Calculated properties

With r2SCAN+rVV10, we obtain for ethanol adsorbed on bare Mo(110) surface (1.12 nm² periodic slab model) a Δμ per cell on adsorption (positive for positive end outward) of 0.57 e Å, a work function change upon adsorption of -0.94 eV, a zero-point energy (ZPE) contribution to the adsorption energy of 0.03 eV and an adsorption entropy from harmonic vibrational frequencies at 250 °C and 1 bar of -160 J/(mol K).

With r2SCAN+rVV10, we obtain for acetic acid adsorbed on a-Al2O3 (7.2 OH/nm²) (1.11 nm² periodic slab model) (remark: includes a surface proton's move; one patch of a glass that a learned potential made; the slab has a lower form) a Δμ per cell on adsorption (positive for positive end outward) of 0.39 e Å, a zero-point energy (ZPE) contribution to the adsorption energy of 0.02 eV and an adsorption entropy from harmonic vibrational frequencies at 250 °C and 1 bar of -194 J/(mol K).

Calculations on 1,3-dimethylimidazol-2-ylidene adsorbed on methylated a-SiO2 (SiOCH model) with 2.8 Si-CH3 and 1.4 OH per nm² (1.45 nm² periodic slab model) with r2SCAN+rVV10 (remark: one patch of a glass that a learned potential made; the slab may have a lower form) yield a Δμ per cell on adsorption (positive for positive end outward) of 0.36 e Å, a zero-point energy (ZPE) contribution to the adsorption energy of 0.06 eV and an adsorption entropy from harmonic vibrational frequencies at 250 °C and 1 bar of -174 J/(mol K).

With r2SCAN+rVV10, we obtain for bis(tert-butylimido)bis(dimethylamido)molybdenum adsorbed on bare Ru(0001) (1.57 nm² cell) a Δμ per cell on adsorption (positive for positive end outward) of 1.51 e Å, a work function change upon adsorption of -1.76 eV, a zero-point energy (ZPE) contribution to the adsorption energy of 0.00 eV and an adsorption entropy from harmonic vibrational frequencies at 250 °C and 1 bar of -306 J/(mol K).

With r2SCAN+rVV10, we obtain for bis(cyclopentadienyl)cobalt adsorbed on amorphous Si3N4 with 4.3 NH2 and 4.3 NH per nm² (1.16 nm² cell) (remark: one patch of a glass that a learned potential made; the slab has a lower form) a Δμ per cell on adsorption (positive for positive end outward) of 0.06 e Å, a zero-point energy (ZPE) contribution to the adsorption energy of 0.04 eV and an adsorption entropy from harmonic vibrational frequencies at 250 °C and 1 bar of -170 J/(mol K).

With r2SCAN+rVV10, we obtain for BCl3 adsorbed on Si0.5Ge0.5(100)-(2×1), with one Cl on each dimer atom (1.22 nm² cell) (remark: one random arrangement of the alloy) a Δμ per cell on adsorption (positive for positive end outward) of -0.03 e Å, a zero-point energy (ZPE) contribution to the adsorption energy of 0.01 eV and an adsorption entropy from harmonic vibrational frequencies at 250 °C and 1 bar of -138 J/(mol K).

Calculations on H2O adsorbed on a full inhibitor layer of (dimethylamino)trimethylsilane (bound by SiMe3(NMe2) + H* → SiC3H9* + C2H7N; 2.7 per nm²) on amorphous WO3 with 4.1 OH per nm² (a model of tungsten's native oxide) (1.46 nm² cell) with r2SCAN+rVV10 (remark: one patch of a glass that a learned potential made) yield a Δμ per cell on adsorption (positive for positive end outward) of -0.10 e Å and a zero-point energy (ZPE) contribution to the adsorption energy of 0.08 eV.

With r2SCAN+rVV10, we obtain for 1-hexene adsorbed on bare W(110) surface (1.13 nm² periodic slab model) a Δμ per cell on adsorption (positive for positive end outward) of 0.52 e Å, a work function change upon adsorption of -0.84 eV, a zero-point energy (ZPE) contribution to the adsorption energy of -0.10 eV and an adsorption entropy from harmonic vibrational frequencies at 250 °C and 1 bar of -211 J/(mol K).

With r2SCAN+rVV10, we obtain for pyridine adsorbed on a-Ta2O5 (4.7 OH/nm²) (1.27 nm² periodic slab model) (remark: one patch of a glass that a learned potential made; the slab has a lower form) a Δμ per cell on adsorption (positive for positive end outward) of 0.19 e Å, a zero-point energy (ZPE) contribution to the adsorption energy of 0.06 eV and an adsorption entropy from harmonic vibrational frequencies at 250 °C and 1 bar of -169 J/(mol K).

Calculations on WF6 adsorbed on native-oxide model for ruthenium consisting of a disordered RuO2 layer on Ru(0001) with 3.8 OH per square nanometre (1.57 nm² periodic slab model) with r2SCAN+rVV10 (remark: includes a rearrangement of the surface; one patch of a glass that a learned potential made) yield a Δμ per cell on adsorption (positive for positive end outward) of -0.40 e Å, a work function change upon adsorption of 0.46 eV, a zero-point energy (ZPE) contribution to the adsorption energy of 0.05 eV and an adsorption entropy from harmonic vibrational frequencies at 250 °C and 1 bar of -183 J/(mol K).

Calculations on methylsilane adsorbed on H-terminated Ge(100)-(2×1), one H per surface dimer atom (1.28 nm² periodic slab model) with r2SCAN+rVV10 yield a Δμ per cell on adsorption (positive for positive end outward) of 0.09 e Å, a zero-point energy (ZPE) contribution to the adsorption energy of 0.02 eV and an adsorption entropy from harmonic vibrational frequencies at 250 °C and 1 bar of -127 J/(mol K).

Calculations on (cyclopentadienyl)tris(dimethylamido)hafnium adsorbed on hydroxylated monoclinic ZrO2(-111), with 4.5 bridging OH per nm² (1.33 nm² cell) with r2SCAN+rVV10 (remark: a lower, reacted state exists; includes a rearrangement of the surface) yield a Δμ per cell on adsorption (positive for positive end outward) of 0.19 e Å, a zero-point energy (ZPE) contribution to the adsorption energy of 0.16 eV and an adsorption entropy from harmonic vibrational frequencies at 250 °C and 1 bar of -287 J/(mol K).

Calculations on (diethylamino)trimethylsilane adsorbed on a-HfO2 (6.7 OH/nm²) (1.19 nm² periodic slab model) with r2SCAN+rVV10 (remark: one patch of a glass that a learned potential made) yield a Δμ per cell on adsorption (positive for positive end outward) of 0.28 e Å, a zero-point energy (ZPE) contribution to the adsorption energy of 0.07 eV and an adsorption entropy from harmonic vibrational frequencies at 250 °C and 1 bar of -212 J/(mol K).

Calculations on pyridine adsorbed on (0001) surface of wurtzite CoO bearing 5.7 bridging OH groups per square nanometre, representing cobalt native oxide (1.40 nm² periodic slab model) with r2SCAN+rVV10 (remark: includes a rearrangement of the surface) yield a Δμ per cell on adsorption (positive for positive end outward) of 0.60 e Å, a zero-point energy (ZPE) contribution to the adsorption energy of 0.04 eV and an adsorption entropy from harmonic vibrational frequencies at 250 °C and 1 bar of -165 J/(mol K).

Calculations on bis(acetylacetonato)dicarbonylruthenium adsorbed on amorphous MoO3 with an OH density of 4.1 nm⁻², as a model of native Mo oxide (1.46 nm² periodic slab model) with r2SCAN+rVV10 (remark: one patch of a glass that a learned potential made) yield a Δμ per cell on adsorption (positive for positive end outward) of 1.03 e Å, a zero-point energy (ZPE) contribution to the adsorption energy of 0.03 eV and an adsorption entropy from harmonic vibrational frequencies at 250 °C and 1 bar of -229 J/(mol K).

With r2SCAN+rVV10, we obtain for hexanethiol adsorbed on bare Cu(111) surface (0.88 nm² periodic slab model) (remark: crowded by its periodic images) a Δμ per cell on adsorption (positive for positive end outward) of 0.63 e Å, a work function change upon adsorption of -1.28 eV, a zero-point energy (ZPE) contribution to the adsorption energy of -0.01 eV and an adsorption entropy from harmonic vibrational frequencies at 250 °C and 1 bar of -191 J/(mol K).